Simulation summary

SiHMe3 adsorbed on fluorinated anatase TiO2(101), with 5.2 terminal F and 5.2 bridging F per nm², molecular adsorbate, areal density 0.86 nm⁻² by r2SCAN+rVV10 (remark: at best metastable, as a reacted form is lower in r2SCAN+rVV10) -> deformation energy of the surface 0.03 eV, deformation energy of the adsorbate 0.01 eV, interaction energy of the deformed adsorbate and surface -0.42 eV, nonlocal dispersion term of the adsorption energy -0.28 eV
AlHMe2 adsorbed on bare monoclinic ZrO2(-111), molecular adsorbate, areal density 0.75 nm⁻² by r2SCAN+rVV10 -> deformation energy of the surface 0.69 eV, deformation energy of the adsorbate 0.77 eV, interaction energy of the deformed adsorbate and surface -4.14 eV, nonlocal dispersion term of the adsorption energy -0.33 eV
InMe3 adsorbed on α-quartz SiO2(0001) with 9.7 F per nm², molecular adsorbate, areal density 0.70 nm⁻² by r2SCAN+rVV10 -> deformation energy of the surface 0.02 eV, deformation energy of the adsorbate 0.01 eV, interaction energy of the deformed adsorbate and surface -0.51 eV, nonlocal dispersion term of the adsorption energy -0.31 eV
ZnEt2 adsorbed on Pt(111), with a quarter layer of O in fcc hollows (2×2), molecular adsorbate, areal density 0.94 nm⁻² by r2SCAN+rVV10 (remark: at best metastable, as a reacted form is lower in r2SCAN+rVV10) -> deformation energy of the surface 0.09 eV, deformation energy of the adsorbate 0.39 eV, interaction energy of the deformed adsorbate and surface -1.65 eV, nonlocal dispersion term of the adsorption energy -0.63 eV
GaEt3 adsorbed on Ge(100)-(2×1), with one Cl on each dimer atom, molecular adsorbate, areal density 0.78 nm⁻² by r2SCAN+rVV10 (remark: at best metastable, as a reacted form is lower in r2SCAN+rVV10) -> deformation energy of the surface 0.02 eV, deformation energy of the adsorbate 0.03 eV, interaction energy of the deformed adsorbate and surface -0.58 eV, nonlocal dispersion term of the adsorption energy -0.38 eV
TDMAHf adsorbed on clean TiC(100), molecular adsorbate, areal density 0.82 nm⁻² by r2SCAN+rVV10 -> deformation energy of the surface 0.48 eV, deformation energy of the adsorbate 1.93 eV, interaction energy of the deformed adsorbate and surface -5.04 eV, nonlocal dispersion term of the adsorption energy -1.22 eV
NiCp2 adsorbed on TiN(111), with a full layer of NH in the places of the next N, coverage 1.08 per nm², intact by r2SCAN+rVV10 (remark: an idealized termination) -> deformation energy of the surface 0.02 eV, deformation energy of the adsorbate 0.00 eV, interaction energy of the deformed adsorbate and surface -0.61 eV, nonlocal dispersion term of the adsorption energy -0.46 eV
SF6 on fluorinated wurtzite ZnO(10-10) with 11.9 F/nm², molecular adsorbate, areal density 0.75 nm⁻² by r2SCAN+rVV10 (remark: the surface is metastable, as it has a lower form) -> deformation energy of the surface 0.01 eV, deformation energy of the adsorbate 0.00 eV, interaction energy of the deformed adsorbate and surface -0.38 eV, nonlocal dispersion term of the adsorption energy -0.25 eV